First-principles data

non-crystalline In-Zn oxide of metal composition In:Zn = 5:1, O atom (bonded to 4 In at 2.17 to 2.22 Å), pristine, quenched model 6 | r²SCAN with semicore states (remark: such values missed their lab check; a learned potential made the glass) | ¹⁷O quadrupolar coupling constant C_Q: -1.51 MHz
short-circuited CoSi2(001)/HfO2(001)/CoSi2(001) capacitor with a ferroelectric Pca2_1 film and Co-terminated electrodes, single-domain film of 8 cation layers, abrupt interfaces, fluorite CoSi2 coherently strained to the film, cubic fluorite as the polarization reference | LDA on r²SCAN+rVV10 geometries (remark: the same calculation in HSE06 missed its lab check; the electrode is strained by up to 5.6%) | hole barrier height for polarization directed toward the interface: 1.38 eV